[r2SCAN+rVV10] CaSn₄Te₅ (Immm, No. 71): Pugh ratio (K/G) = 1.62, speed of sound (longitudinal) = 3.74 km s⁻¹, transverse speed of sound = 2.18 km s⁻¹, average sound speed v_avg = 2.41 km s⁻¹, Debye temperature (Θ_D) = 227 K, κ_L,min = 0.45 W/mK